Crystal, Space group, Method, Remark, Logarithmic volume derivative of the magnetic moment, Bulk modulus −V(∂P/∂V) [GPa]
La2AlSi, Amm2, r2SCAN, -, 0.20, 57.3
cubic HfRhBa2O6, Fm-3m, r2SCAN, -, 0.12, 174
monoclinic NiCo3, P21/m, r2SCAN, -, 0.58, 223
cubic AlCoSc4, F-43m, r2SCAN, -, 8.18, 78.0
La2CoS, Cmcm, r2SCAN+rVV10, -, 0.94, 57.9
DyFeSi, P4/nmm, r2SCAN, 4f moments left out, 0.95, 94.9
tetragonal Pt7CrCa2P3, I-4m2, r2SCAN, -, 0.29, 165
rhombohedral TaCr3Cu2S8, R-3m, r2SCAN, -, 0.44, 96.5